When a random atom in a-InGaZnO4 (low density, 5.24 g/cc) (defect-free) is calculated with HSE06 ΔSCF on r2SCAN geometries (remark: not checked against measurements; a learned potential made the glass), the core-level Zn 2p binding-energy shift (relative to its element's mean in the defect-free film, mean over 16 sites) is 0.16 eV, the core-level Zn 2p binding-energy shift (relative to its element's mean in the defect-free film, lowest of 16 sites) is -0.49 eV, the core-level Zn 2p binding-energy shift (relative to its element's mean in the defect-free film, highest of 16 sites) is 0.85 eV and the scatter (1σ) of the core-level Zn 2p binding-energy shift (over 16 sites) is 0.38 eV.
When a Zn atom (neighbours O at 1.93, 1.94 and 1.99 Å; H at 1.72 and 1.90 Å; nearest metal Ga at 2.91 Å; 1.72 Å from the defect) at an O vacancy holding two H (charge 0; as two H on metals; the missing O was bonded to 2 In and 2 Zn; nearest metals Zn at 1.8 Å, In at 2.2 Å, In at 2.4 Å, Zn at 3.0 Å and Ga at 3.4 Å) in amorphous InGaZnO_x (In/Ga/Zn molar ratio 1/1/2) is calculated with HSE06 ΔSCF on r2SCAN geometries (remark: not checked against measurements; a learned potential made the glass), the core-level Zn 2p binding-energy shift (relative to its element's mean in the defect-free film) is -0.57 eV.